First-principles data

Task: estimate the RPBE on r2SCAN geometries result for Ga at an Ru site in a-Ru$_{72}$B$_{28}$ (mean over sites) (remark: not checked against measurements; a learned potential made the glass; some hops end in hardly any well; only 2 sites gave a value; sites were chosen for an easy hop of the host's atom).
Answer: E$_{m}$ (hop into adjacent Ru vacancy) 0.47 eV

Task: estimate the PBEsol on r2SCAN geometries result for B on Ru's site in amorphous Ru37Ta37N26 (mean over sites) (remark: not checked against measurements; a learned potential made the glass; some hops don't start from their lowest state; only 2 sites gave a value; sites were chosen for an easy hop of the host's atom).
Answer: E$_{m}$ (hop into adjacent Ru vacancy) 1.06 eV

Q: What does r2SCAN meta-GGA give for Hf at an Ru site in a-Ru$_{50}$Ti$_{50}$ (mean over sites) (remark: not checked against measurements; a learned potential made the glass; some hops end in hardly any well; only 2 sites gave a value; sites were chosen for an easy hop of the host's atom)?
A: The E$_{m}$ (hop into adjacent Ru vacancy) is 0.36 eV.